Compound & Space group & Method & Remark & Result \\
\hline
monoclinic Fe1 O8 P2 Rb3 & C2/m & hybrid DFT (HSE06) & - & computed min. direct gap 3.44 eV \\
triclinic C13H11N3O2 & P-1 & hybrid DFT (HSE06) & - & computed min. direct gap 2.97 eV; computed SOC-corrected band gap 2.81 eV \\
orthorhombic Ag3 Ca2 F7 & Cmc21 & hybrid DFT (HSE06) & - & computed min. direct gap 3.38 eV; computed SOC-corrected band gap 3.23 eV \\
Fr2TbAgBr6 & Fm-3m & hybrid DFT (HSE06) & 4f levels left out & computed min. direct gap 5.05 eV; computed SOC-corrected band gap 4.43 eV; computed minimum vertical band gap in the presence of SOC 4.91 eV \\
rhombohedral Br2 Eu2 Te1 & R-3m & hybrid DFT (HSE06) & - & computed min. direct gap 2.40 eV \\
triclinic C16H18Cs2N4O12V2 & P-1 & hybrid DFT (HSE06) & - & computed min. direct gap 2.64 eV; computed SOC-corrected band gap 2.46 eV \\
triclinic C4H8N10O6 & P-1 & hybrid DFT (HSE06) & - & computed min. direct gap 3.24 eV; computed SOC-corrected band gap 3.24 eV \\
monoclinic Bi1 Na2 Pu1 S4 & P2/m & hybrid DFT (HSE06) & - & computed min. direct gap 2.29 eV \\
monoclinic Cu1 Mn1 P2 S6 & C2 & hybrid DFT (HSE06) & - & computed min. direct gap 1.14 eV \\
monoclinic C2H8AgClN2O4 & P21/c & hybrid DFT (HSE06) & - & computed min. direct gap 5.23 eV; computed SOC-corrected band gap 5.13 eV \\
monoclinic Br8 Fe2 Fr3 & Cm & hybrid DFT (HSE06) & - & computed min. direct gap 0.98 eV; computed SOC-corrected band gap 0.98 eV \\
rhombohedral Ac1 Ag1 O6 Se2 & R-3 & hybrid DFT (HSE06) & - & computed min. direct gap 5.26 eV; computed SOC-corrected band gap 5.10 eV; computed minimum vertical band gap in the presence of SOC 5.23 eV \\